First-principles data

Formula; System; Method; Remark; Result
a-HfO2/a-Al2O3 stack; "O vacancy (charge +2; 0.5 Å into the amorphous HfO2 from the interface; nearest its centre are O at 1.3 Å, Hf at 1.7 Å and O at 1.9 Å) in a stack"; PBEsol on HSE06 geometries; "atoms' shifts narrowly missed their lab check; one small model of the interface; includes a wider rearrangement of the stack; atoms move off their sites"; "initial-state O 1s binding-energy shift caused by the defect (one atom 1.3 Å from the defect's centre) 0.14 eV; initial-state Hf 4f binding-energy shift caused by the defect (one atom 1.7 Å from the defect's centre) 0.13 eV; initial-state O 1s binding-energy shift caused by the defect (one atom 1.9 Å from the defect's centre) 0.60 eV; initial-state Hf 4f binding-energy shift caused by the defect (one atom 2.5 Å from the defect's centre) 0.50 eV; initial-state O 1s binding-energy shift caused by the defect (one atom 2.6 Å from the defect's centre, the lower in value of 2 sorts there) 0.07 eV; initial-state O 1s binding-energy shift caused by the defect (one atom 2.6 Å from the defect's centre, the higher in value of 2 sorts there) 0.45 eV"
surface obtained by adding 27.3 H atoms per nm² to bare Cu(111); recoil ejection of Cu from the surface, kick along the outward normal to the Cu atom, which has 9 Cu-Cu and 4 Cu-H bonds to the surface and lies 0.98 Å below the highest atom, 0.66 nm² cell at 0 K, one trajectory after a recoil of 6.027 eV, the departing fragment being the kicked atoms with any ligands that hung on them, less any that have broken away; r²SCAN molecular dynamics; may be off, as the trajectory didn't conserve energy well; "magnetic moment within the departing fragment's atomic spheres (at 104.25 fs) 0.00 μB; magnetic moment within the departing fragment's atomic spheres (at 129.84 fs) 0.00 μB; magnetic moment within the departing fragment's atomic spheres (at 161.63 fs) 0.00 μB; magnetic moment within the departing fragment's atomic spheres (at 194.51 fs) 0.00 μB; magnetic moment within the departing fragment's atomic spheres (at 229.21 fs) 0.00 μB"
amorphous indium gallium zinc oxide with an atomic ratio of In:Ga:Zn = 1:3:6; "Zn atom (bonded to 4 O; 3.97 Å from the defect) at an O vacancy (charge 0; the missing O was bonded to 1 Ga and 2 Zn; nearest metals Zn at 1.3 Å, Ga at 1.6 Å, Ga at 2.8 Å, Zn at 2.9 Å and Zn at 3.4 Å)"; LAK on r²SCAN geometries; "such values missed their lab check; a learned potential made the glass"; quadrupole coupling C_Q of ⁶⁷Zn 48.0 MHz
an N vacancy near the interface of SiO2 on the polar faces of GaN; 5.9 Å into the GaN from interface 2, the N face, (000-1), of GaN against SiO2, at a site bonded to 4 Ga; hybrid DFT (HSE06); "one site in one model; not converged with the cell's size; this method missed its lab check"; mass-weighted displacement ΔQ between the charge states (+3/+1) 7.8 amu^½ Å